Simulation summary

PET-OMat-S (machine-learned potential) run on Nd2Ru2Al2C [C2/m] finished: shear modulus (Hill average) = 40.82 GPa, Young's modulus (Hill average) = 106.6 GPa, Poisson's ratio (Hill average) = 0.306, longitudinal speed of sound in a polycrystal = 4.636 km/s, transverse speed of sound in a polycrystal = 2.452 km/s, elastic Debye temperature = 303.4 K
PET-MAD-S 1.6 (machine-learned potential) run on monoclinic BeCdHgSe3 [No. 8] finished: shear modulus (Hill average) = 22.83 GPa, Young's modulus (Hill average) = 60.13 GPa, Poisson's ratio (Hill average) = 0.317, longitudinal speed of sound in a polycrystal = 3.675 km/s, transverse speed of sound in a polycrystal = 1.903 km/s, elastic Debye temperature = 218.2 K
Stillinger-Weber (force field) run on rhombohedral CdHgZn3Se5 [No. 160] finished: shear modulus (Hill average) = 27.05 GPa, Young's modulus (Hill average) = 70.72 GPa, elastic constant C11 = 109.2 GPa, elastic constant C12 = 45.97 GPa, elastic constant C13 = 37.60 GPa, elastic constant C33 = 92.29 GPa
MACE-MPA-0 (machine-learned potential) run on orthorhombic CaLaAgS2Se [No. 63] finished: shear modulus (Hill average) = 15.06 GPa, Young's modulus (Hill average) = 40.21 GPa, Poisson's ratio (Hill average) = 0.335, longitudinal speed of sound in a polycrystal = 3.611 km/s, transverse speed of sound in a polycrystal = 1.797 km/s, elastic Debye temperature = 203.9 K
MACE-MPA-0 (machine-learned potential) run on monoclinic TaTiCo2 [No. 11] finished: shear modulus (Hill average) = 50.18 GPa, Young's modulus (Hill average) = 137.7 GPa, Poisson's ratio (Hill average) = 0.372, longitudinal speed of sound in a polycrystal = 4.854 km/s, transverse speed of sound in a polycrystal = 2.192 km/s, elastic Debye temperature = 307.0 K
PET-OMat-S (machine-learned potential) run on tetragonal Fe3Al5 [No. 123] finished: shear modulus (Hill average) = 104.3 GPa, Young's modulus (Hill average) = 253.8 GPa, elastic constant C11 = 267.6 GPa, elastic constant C12 = 102.2 GPa, elastic constant C13 = 99.20 GPa, elastic constant C33 = 214.8 GPa
DFT-PBEsol run on trigonal Li2V2Se3S [No. 156], in the unit cell of Li2Nb2Se3S finished: shear modulus (Hill average) = 41.70 GPa, Young's modulus (Hill average) = 99.27 GPa, elastic constant C11 = 129.1 GPa, elastic constant C12 = 29.99 GPa, elastic constant C13 = 19.40 GPa, elastic constant C33 = 93.24 GPa
PET-MAD-S 1.6 (machine-learned potential) run on Au2HgSiSe3Te [Cm] (remark: doubtful: it relaxed to a cell whose proportions differ from the given one's by over 8%) finished: shear modulus (Hill average) = 11.00 GPa, Young's modulus (Hill average) = 28.86 GPa, Poisson's ratio (Hill average) = 0.312, longitudinal speed of sound in a polycrystal = 2.294 km/s, transverse speed of sound in a polycrystal = 1.199 km/s, elastic Debye temperature = 133.5 K
PET-OMAD-S (machine-learned potential) run on orthorhombic MgZn2HgSe4 [No. 40] finished: shear modulus (Hill average) = 19.88 GPa, Young's modulus (Hill average) = 53.15 GPa, highest zone-centre vibration of the computed cell = 298.4 cm⁻¹, energy relative to the I-4 order = 4.222 meV/atom, Poisson's ratio (Hill average) = 0.337, longitudinal speed of sound in a polycrystal = 3.790 km/s
MACE-MPA-0+D3(BJ) (machine-learned potential) run on CsNaO8BrCl [R3m] finished: shear modulus (Hill average) = 5.82 GPa, Young's modulus (Hill average) = 15.03 GPa, elastic constant C11 = 17.98 GPa, elastic constant C12 = 6.76 GPa, elastic constant C13 = 9.71 GPa, elastic constant C33 = 21.06 GPa
MACE-MPA-0 (machine-learned potential) run on rhombohedral VSi4C5 [No. 160] finished: shear modulus (Hill average) = 107.5 GPa, Young's modulus (Hill average) = 272.1 GPa, elastic constant C11 = 369.1 GPa, elastic constant C12 = 122.1 GPa, elastic constant C13 = 99.14 GPa, elastic constant C33 = 360.9 GPa
DFT (r2SCAN) run on tetragonal cadmium aluminate [No. 111] finished: shear modulus (Hill average) = 39.77 GPa, Young's modulus (Hill average) = 107.0 GPa, elastic constant C11 = 145.5 GPa, elastic constant C12 = 116.0 GPa, elastic constant C13 = 82.80 GPa
SevenNet-0 (machine-learned potential) run on trigonal Co2Cu4Al9 [No. 164] finished: shear modulus (Hill average) = 33.77 GPa, Young's modulus (Hill average) = 92.55 GPa, elastic constant C11 = 163.6 GPa, elastic constant C12 = 106.3 GPa, elastic constant C13 = 83.78 GPa, elastic constant C33 = 197.1 GPa
PET-OMat-S (machine-learned potential) run on triclinic Ti4CoNi3 [No. 2], P-1 chemical order, 50% hetero-pairs finished: shear modulus (Hill average) = 37.27 GPa, Young's modulus (Hill average) = 103.2 GPa, highest zone-centre vibration of the computed cell = 302.8 cm⁻¹, energy relative to the Cm order with 50% unlike pairs = -3.026 meV/atom, Poisson's ratio (Hill average) = 0.385, longitudinal speed of sound in a polycrystal = 5.543 km/s
MACE-MPA-0 (machine-learned potential) run on rhombohedral TiCr4Mo2 [No. 166] finished: shear modulus (Hill average) = 78.66 GPa, Young's modulus (Hill average) = 212.2 GPa, elastic constant C11 = 338.3 GPa, elastic constant C12 = 178.9 GPa, elastic constant C13 = 193.5 GPa, elastic constant C33 = 296.0 GPa
DFT-PBEsol run on monoclinic BaPbHgO2Br2 [No. 8] finished: shear modulus (Hill average) = 14.70 GPa, Young's modulus (Hill average) = 38.68 GPa, Poisson's ratio (Hill average) = 0.316, longitudinal speed of sound in a polycrystal = 2.753 km/s, transverse speed of sound in a polycrystal = 1.428 km/s
PET-OMAD-S (machine-learned potential) run on Pb2ZnSnTe4 [R3m] finished: shear modulus (Hill average) = 11.42 GPa, Young's modulus (Hill average) = 31.55 GPa, elastic constant C11 = 51.56 GPa, elastic constant C12 = 40.51 GPa, elastic constant C13 = 37.18 GPa, elastic constant C33 = 67.94 GPa
PET-OMat-S (machine-learned potential) run on monoclinic InCoGaF6 [No. 5] finished: shear modulus (Hill average) = 13.64 GPa, Young's modulus (Hill average) = 36.48 GPa, Poisson's ratio (Hill average) = 0.338, longitudinal speed of sound in a polycrystal = 3.748 km/s, transverse speed of sound in a polycrystal = 1.856 km/s, elastic Debye temperature = 242.8 K
SevenNet-l3i5 (machine-learned potential) run on monoclinic Cs4NiPtSe4 [No. 8] finished: shear modulus (Hill average) = 8.81 GPa, Young's modulus (Hill average) = 22.96 GPa, Poisson's ratio (Hill average) = 0.303, longitudinal speed of sound in a polycrystal = 2.421 km/s, transverse speed of sound in a polycrystal = 1.286 km/s, elastic Debye temperature = 131.6 K
PET-OMAD-S (machine-learned potential) run on monoclinic B6As5Sb [No. 8] finished: shear modulus (Hill average) = 96.72 GPa, Young's modulus (Hill average) = 231.3 GPa, Poisson's ratio (Hill average) = 0.196, Vickers hardness (empirical estimate) = 14.60 GPa, longitudinal speed of sound in a polycrystal = 6.859 km/s, transverse speed of sound in a polycrystal = 4.220 km/s
DFT (r2SCAN) run on CrVO4-type GaPO4 [Cmcm], on the lattice of AlPO4 finished: shear modulus (Hill average) = 101.2 GPa, Young's modulus (Hill average) = 254.0 GPa, Poisson's ratio (Hill average) = 0.255, longitudinal speed of sound in a polycrystal = 8.055 km/s, transverse speed of sound in a polycrystal = 4.620 km/s
PET-MAD-S 1.6 (machine-learned potential) run on tetragonal Pt2Cu3 [No. 139] finished: shear modulus (Hill average) = 59.00 GPa, Young's modulus (Hill average) = 159.6 GPa, elastic constant C11 = 260.9 GPa, elastic constant C12 = 128.3 GPa, elastic constant C13 = 168.1 GPa, elastic constant C33 = 186.8 GPa
SevenNet-l3i5 (machine-learned potential) run on rhombohedral IrCo6 [No. 166] finished: shear modulus (Hill average) = 89.28 GPa, Young's modulus (Hill average) = 234.2 GPa, elastic constant C11 = 413.4 GPa, elastic constant C12 = 191.4 GPa, elastic constant C13 = 87.31 GPa, elastic constant C33 = 341.5 GPa
MACE-MPA-0 (machine-learned potential) run on tetragonal BaCu2Se4 [No. 88] finished: shear modulus (Hill average) = 9.94 GPa, Young's modulus (Hill average) = 27.47 GPa, elastic constant C11 = 48.68 GPa, elastic constant C12 = 25.51 GPa, elastic constant C13 = 32.01 GPa, elastic constant C33 = 90.63 GPa
SevenNet-l3i5 (machine-learned potential) run on Rh8Ni [I4/mmm] finished: shear modulus (Hill average) = 100.7 GPa, Young's modulus (Hill average) = 269.3 GPa, elastic constant C11 = 444.1 GPa, elastic constant C12 = 144.8 GPa, elastic constant C13 = 236.5 GPa, elastic constant C33 = 354.7 GPa
PET-OMat-S (machine-learned potential) run on trigonal GaAl2Bi3 [No. 156], in the unit cell of GaAl2Sb3 finished: shear modulus (Hill average) = 20.22 GPa, Young's modulus (Hill average) = 54.57 GPa, elastic constant C11 = 93.04 GPa, elastic constant C12 = 47.12 GPa, elastic constant C13 = 41.36 GPa, elastic constant C33 = 98.16 GPa
PET-OMat-S (machine-learned potential) run on BaWSe3 [Pm-3m] finished: shear modulus (Hill average) = 24.83 GPa, Young's modulus (Hill average) = 66.64 GPa, elastic constant C11 = 98.38 GPa, elastic constant C12 = 56.17 GPa, elastic constant C44 = 27.68 GPa, Poisson's ratio (Hill average) = 0.342
PET-OMat-S (machine-learned potential) run on rhombohedral Sn4S2SeTe [No. 160] finished: shear modulus (Hill average) = 8.93 GPa, Young's modulus (Hill average) = 24.53 GPa, elastic constant C11 = 68.63 GPa, elastic constant C12 = 23.31 GPa, elastic constant C13 = 26.45 GPa, elastic constant C33 = 29.65 GPa
PET-OMat-S (machine-learned potential) run on rhombohedral Al7P2BiSb4 [No. 160] finished: shear modulus (Hill average) = 29.05 GPa, Young's modulus (Hill average) = 73.57 GPa, elastic constant C11 = 94.19 GPa, elastic constant C12 = 33.06 GPa, elastic constant C13 = 27.35 GPa, elastic constant C33 = 108.3 GPa
PET-MAD-S 1.6 (machine-learned potential) run on trigonal SrHg2P2 [No. 164] finished: shear modulus (Hill average) = 25.00 GPa, Young's modulus (Hill average) = 64.97 GPa, elastic constant C11 = 116.7 GPa, elastic constant C12 = 36.36 GPa, elastic constant C13 = 32.20 GPa, elastic constant C33 = 67.95 GPa
MACE-MPA-0 (machine-learned potential) run on tetragonal V4Fe2NiPtSn4 [No. 82], in the unit cell of Nb4Fe2NiPtSn4 finished: shear modulus (Hill average) = 29.36 GPa, Young's modulus (Hill average) = 79.65 GPa, elastic constant C11 = 143.4 GPa, elastic constant C12 = 68.26 GPa, elastic constant C13 = 62.18 GPa, elastic constant C33 = 161.5 GPa
EAM (force field) run on hexagonal Ni10CuPd [No. 187] finished: shear modulus (Hill average) = 65.92 GPa, Young's modulus (Hill average) = 172.5 GPa, elastic constant C11 = 278.3 GPa, elastic constant C12 = 132.0 GPa, elastic constant C13 = 76.95 GPa, elastic constant C33 = 238.2 GPa